Calculations on a Be dopant on an Al site in alpha-aluminum(III) oxide (space group R-3c) (q = 0, point group C1, approximately C3) with HSE06 at r²SCAN's lattice yield a mean separation of the defect's beryllium atom from 3 neighbouring oxygen atoms of 1.601 angstrom.